First-principles data

Compound  Space group  System  Theory  Lowest Γ-point optical phonon frequency (r2SCAN, negative if imaginary) [cm⁻¹]  Highest optical phonon frequency at the Gamma point calculated with r2SCAN without LO/TO splitting [cm⁻¹]  Minimum r2SCAN phonon frequency at cell-doubling zone-boundary points (negative if imaginary) [cm⁻¹]  r2SCAN imaginary soft-mode frequency (most negative value, 0 if none) [cm⁻¹]  Maximum phonon energy ħω_max (r²SCAN) [cm⁻¹]  avg. phonon freq. (DFT, r2SCAN) [cm⁻¹]
CdTeSe  #198  element: Te  r2SCAN+rVV10, harmonic  36  226  33  0  227  107